First-principles data

According to MACE-MPA-0 (machine-learned potential), CsCl-type PdAl (+3.38% shear, axes [110] and [001]) has an E_strained − E_unstrained of 3.943 meV per atom and a τ_shear of 2.608 GPa.

According to r2SCAN, Mg₂La₂Pd (space group I4/mmm, tetragonal) ((001) in-plane biaxial strain of +3%, no out-of-plane cell relaxation) has an E_strained − E_unstrained of 13.99 meV per atom and a mean in-plane stress (negative in compression) of 2.657 GPa.

According to r2SCAN, LaCu₂BiO₂Se₂ (space group P4mm, tetragonal) ((100) in-plane biaxial strain of +1.5%) has an E_strained − E_unstrained of 3.630 meV per atom and a mean in-plane stress (negative in compression) of 2.141 GPa.

According to PBEsol, AlBNP (space group Pmc2₁, orthorhombic) ((001) in-plane biaxial strain of +2%) has an E_strained − E_unstrained of 9.237 meV per atom and a mean in-plane stress (negative in compression) of 6.190 GPa.

At the r2SCAN level, GaAlSSe₂ (space group Cc, monoclinic) ((001) in-plane biaxial strain of -1.5%) shows an E_strained − E_unstrained of 3.036 meV per atom and a mean in-plane stress (negative in compression) of -1.394 GPa.

According to r2SCAN, indium orthotantalate (space group C2/m, monoclinic) (+1.5% strain along [010], no Poisson relaxation) has an E_strained − E_unstrained of 3.081 meV per atom and a uniaxial stress σ (positive in tension) of 4.533 GPa.

According to MACE-MPA-0 (machine-learned potential), ordered Mg₀.₆Zn₀.₄Se (space group I4̄m2, tetragonal) (+3% strain along [110], no Poisson relaxation) has an E_strained − E_unstrained of 4.656 meV per atom and a uniaxial stress σ (positive in tension) of 1.926 GPa.

At the SG4 level, Cs₂RbMg₃H₉ (space group R3̄m, rhombohedral) (uniaxial [112̄0] strain of -3%) shows an E_strained − E_unstrained of 2.342 meV per atom and a uniaxial stress σ (positive in tension) of -1.534 GPa.